First-principles data

We ran optB88-vdW on tetragonal CaSc$_{4}$Ni$_{5}$ (space group P4/mmm, tetragonal) (remark: doubtful: it includes the strain energy of another functional's geometry) and found that its enthalpy of formation is -0.50 eV atom⁻¹.
When neutral hydrogen in an interstitial position (H$_{\mathrm{i}}$) in tetragonal Mn$_{3}$Al$_{4}$ (space group I4/mmm, tetragonal) (35-atom cell, Al-rich growth conditions) is calculated with DFT-PBEsol, the E$_{f}$ is 0.29 eV.
We ran hybrid DFT (HSE06) on tellurium on the sulfur site (TeS) in orthorhombic AgPS (space group Pnma, orthorhombic) (substitution level 1/8) and found that its theoretical max. energy gap near E$_{F}$ is 0.559 eV and its theoretical energy of the lowest unoccupied state relative to the highest occupied state is 0.559 eV.
When the (111) surface of Y6Al2N (space group Fm-3m) (11.0 Å film) is calculated with DFT (r2SCAN), the surface energy per unit area is 1.10 J/m^2.
We ran DFT-PBEsol on the orthorhombic Mg$_{2}$SiO$_{4}$(001) surface (space group Fddd, orthorhombic) (thickness t = 8.1 Å) and found that its ionisation energy is 6.78 eV.
Experiment gives Ni (Fm-3m) a mean surface energy of 2.28 J/m². When the cubic Ni(111) surface (space group Fm-3m, cubic) (thickness t = 18.0 Å) is calculated with MEAM (force field), the surface energy per unit area is 1.63 J/m^2.
When the (100) surface of La5GaSe4 (space group I4/m) (19.2 Å film) is calculated with DFT (r2SCAN), the average nearest-neighbor distance ⟨d$_{NN}$⟩ is 3.010 angstrom, the vertical distance between the film's topmost and bottommost nuclei is 18.64 angstrom and the shortest interatomic contact is 2.888 angstrom.
When a (0001)-oriented film of Au$_{3}$Sb$_{2}$ (t ≈ 8 Å, outermost Au atoms replaced with Cu) is calculated with hybrid DFT (HSE06), the E$_{vac}$ − E$_{F}$ is 3.87 eV.
When tetragonal SrIrBN (space group P4/nmm, tetragonal) is calculated with hybrid DFT (HSE06), the electronic DOS in a window of about ±0.4 eV centered on the Fermi energy is 0.303 states/eV per atom.
When the tetragonal NaAlSe$_{2}$(100) surface (space group I4/mcm, tetragonal) (thickness t = 7.5 Å) is calculated with hybrid DFT (HSE06), the surface energy per unit area is 0.12 J/m^2.
When the (110) surface of Li2ZnSi (space group F-43m) (8.5 Å film) is calculated with DFT-PBEsol, the average nearest-neighbor distance ⟨d$_{NN}$⟩ is 2.501 angstrom, the vertical distance between the film's topmost and bottommost nuclei is 7.887 angstrom and the shortest interatomic contact is 2.421 angstrom.
We ran PET-OMat-S (machine-learned potential) on a neutral P vacancy (site 1 of 3) in Ga7P3AsSb3 (space group P1) (42-atom cell, from the pure elements) and found that its E$_{f}$ is 2.79 eV.
When bromine on the selenium site (BrSe) (6-fold site) in rhombohedral Sc$_{2}$Se$_{3}$ (space group R-3m, rhombohedral) (substitution level 1/21) is calculated with r2SCAN+D3(BJ), the lattice constant a is 3.852 angstrom, the c-axis length is 28.09 angstrom, the ⟨d$_{NN}$⟩ (dopant site, 6-fold coordination) is 2.974 angstrom and the atomic volume change ΔΩ/Ω$_{0}$ is 0.362 %.
We ran AM05 on silver on the palladium site (AgPd) (10-fold site) in tetragonal Pd$_{2}$GeSi (space group P4mm, tetragonal) (substitution level 1/16) and found that its electronic DOS in a window of about ±0.4 eV centered on the Fermi energy is 0.324 states/eV per atom.
When monoclinic Ba$_{2}$CPNBr$_{2}$ (space group Cm, monoclinic) is calculated with DFT (r2SCAN) (remark: doubtful), the reciprocal of the direction-averaged inverse hole effective mass is 1.892 m0.
We ran hybrid DFT (HSE06) on the monoclinic FeHgO(100) surface (space group C2/m, monoclinic) (thickness t = 4.3 Å) (remark: doubtful: it includes the strain energy of another functional's geometry) and found that its surface energy per unit area is 0.34 J/m^2.
We ran hybrid DFT (HSE06) on bismuth on the arsenic site (BiAs) (site 4 of 6) in monoclinic In$_{3}$Ga$_{2}$AlAs$_{6}$ (space group Pm, monoclinic) (substitution level 1/24) and found that its theoretical max. energy gap near E$_{F}$ is 0.408 eV and its theoretical energy of the lowest unoccupied state relative to the highest occupied state is 0.408 eV.
When the orthorhombic Nb$_{2}$TiVO$_{8}$(010) surface (space group Imm2, orthorhombic) (thickness t = 10.0 Å) is calculated with DFT-PBEsol (remark: doubtful: a label or description may not fit the structure that was computed), the electronic DOS in a window of about ±0.2 eV centered on the Fermi energy is 0.356 states/eV per atom, the spin polarization P close to the Fermi level is 55.74 % and the largest local magnetic moment (spin contribution) is 1.108 μB.
We ran hybrid DFT (HSE06) on the orthorhombic MgNiO$_{3}$(100) surface (space group Pnma, orthorhombic) (thickness t = 10.2 Å) (remark: doubtful: this k-mesh is coarse for a metal) and found that its EA is 6.28 eV.
We ran DFT-PBEsol on Ge2STe (space group R3m) and found that its theoretical minimum direct energy gap is 0.347 eV.
When Be substituting for Ga in AgGaTe2 (space group I-42d) (1 in 8) is calculated with DFT (r2SCAN), the lattice constant a is 6.311 angstrom, the c-axis length is 12.07 angstrom, the ⟨d$_{NN}$⟩ (dopant site, 4-fold coordination) is 2.466 angstrom and the atomic volume change ΔΩ/Ω$_{0}$ is -1.952 %.
When vanadium on the yttrium site (site 2 of 2) in tetragonal YSi$_{3}$ (space group I4/mmm, tetragonal) (substitution level 1/8) is calculated with r2SCAN+D3(BJ), the electronic DOS in a window of about ±0.4 eV centered on the Fermi energy is 0.364 states/eV per atom, the spin polarization P close to the Fermi level is 6.72 % and the largest local magnetic moment (spin contribution) is 2.362 μB.
When tetragonal HfTiAu$_{10}$Zn$_{8}$ (space group I4/mmm, tetragonal) is calculated with DFT (r2SCAN) (remark: doubtful: the k-mesh, or the interpolation on it, may be too coarse), the lattice constant a is 4.415 angstrom and the c-axis length is 33.14 angstrom.
We ran DFT-PBEsol on tin on the arsenic site (SnAs) in hexagonal SrCuAs (space group P6$_{3}$/mmc, hexagonal) (12.5% Sn doping) and found that its electronic DOS in a window of about ±0.4 eV centered on the Fermi energy is 0.173 states/eV per atom.
We ran DFT (r2SCAN) on the tetragonal TiFe$_{2}$Co$_{5}$(100) surface (space group I4/mmm, tetragonal) (thickness t = 3.9 Å) (remark: doubtful) and found that its electronic DOS in a window of about ±0.2 eV centered on the Fermi energy is 0.685 states/eV per atom, its spin polarization P close to the Fermi level is -51.41 % and its largest local magnetic moment (spin contribution) is 3.137 μB.
We ran DFT (r2SCAN) on the neutral lead vacancy (VPb) in trigonal BaPb$_{2}$S$_{3}$ (space group P-3m1, trigonal) (24-atom supercell) and found that its average nearest-neighbor outward relaxation at the defect site is 0.275 angstrom and its maximum change in position of a host atom is 0.359 angstrom.
We ran DFT-PBEsol on tellurium on the selenium site (TeSe) (site 1 of 3) in monoclinic MgZr$_{4}$Se$_{8}$ (space group C2/m, monoclinic) (substitution level 1/16) and found that its substitution energy is 0.82 eV.
We ran hybrid DFT (HSE06) on the monoclinic TlHfS$_{2}$Cl(001) surface (space group P2$_{1}$/m, monoclinic) (thickness t = 8.4 Å) and found that its average nearest-neighbor distance ⟨d$_{NN}$⟩ is 2.561 angstrom, its vertical distance between the film's topmost and bottommost nuclei is 7.186 angstrom and its shortest interatomic contact is 2.359 angstrom.
We ran DFT (r2SCAN) on the neutral barium vacancy (VBa) in cubic Ba$_{2}$PtInO$_{6}$ (space group Fm-3m, cubic) (30-site supercell, all Δμ = 0 relative to the elemental phases) and found that its E$_{f}$ is 9.14 eV.
We ran HISS+SOC on neutral antisite iridium on the aluminum sublattice (IrAl) (4-fold site) in trigonal IrAl$_{6}$Si$_{2}$ (space group P31m, trigonal) (27-atom supercell) and found that its electronic DOS in a window of about ±0.4 eV centered on the Fermi energy is 0.239 states/eV per atom.
When HfTe3 (space group P21/m) is calculated with optB88-vdW, the electronic DOS in a window of about ±0.4 eV centered on the Fermi energy is 0.334 states/eV per atom.
We ran DFT (LDA) on the monoclinic AgBS$_{2}$(001) surface (space group C2/c, monoclinic) (thickness t = 6.9 Å) and found that its EA is 4.18 eV.